Compound & Symmetry & Case & Functional & Atomic volume [Å^3/atom] \\
\hline
tetragonal ordered Hf$_{0.5}$Ti$_{0.5}$Se$_2$ & P$\bar{4}$m2, no. 115 & - & PET-OMat-S (machine-learned potential) & 23.0 \\
YNbSe2Te2 & P-6m2 & at 6 GPa & r²SCAN+D3(BJ) & 24.4 \\
orthorhombic Au1 Co1 Sn8 & C222, no. 21 & - & PET-OMat-S (machine-learned potential) & 24.5 \\
rhombohedral ordered In$_{0.5}$Ga$_{0.5}$Se$_{0.5}$Te$_{0.5}$ & R3m, no. 160 & - & PBE+D3(BJ) & 29.6 \\